Computed values

formula	space group	method	remark	harmonic mean of the directional hole effective masses [m_0]
monoclinic MgAg2SiSSe3	#8	BLYP	doubtful	0.837
monoclinic Pb6SSe5	#12	LDA	doubtful: the gap is so narrow that the bands may be inverted	0.088
orthorhombic Ga3InP3Sb	#38	PBEsol	doubtful: the gap is so narrow that the bands may be inverted	0.112
cubic KSrIrH6	#216	PBEsol	doubtful	9.221
trigonal FrAu3S2	#164	r2SCAN+SOC	-	0.614
rhombohedral MgAl4As4Se	#160	r2SCAN	-	0.363
tetragonal Sr2Cu2CdO2Se2	#139	r2SCAN+rVV10	-	0.599
rhombohedral Sr2TlInBr6	#146	vdW-DF-cx	-	6.088
tetragonal K2MgSnSe4	#82	r2SCAN	-	0.774
AuPS2	Pm	r2SCAN+D4	-	0.823
tetragonal Sr3Sc2O5S	#123	r2SCAN+D3(BJ)-ATM	doubtful	1.039
tetragonal Cs4TeSe	#123	HSE06	doubtful	2.126